{"formula": "K₂HfWO₆", "sg": "No. 225", "xc": "DFT-PBEsol", "remark": "without LO-TO splitting", "ω_max(Γ) [1/cm]": 911}
{"formula": "InGaPAs", "sg": "No. 160", "xc": "DFT (r2SCAN)", "remark": "without LO-TO splitting", "ω_max(Γ) [1/cm]": 358}